DFT results

1. tetragonal Zr4CuP (P4/mcc, tetragonal), neutral P-on-Cu antisite, 24-atom cell, from the pure elements: HSE06 (remark: doubtful: it includes the strain energy of another functional's geometry) defect formation energy -3.8 eV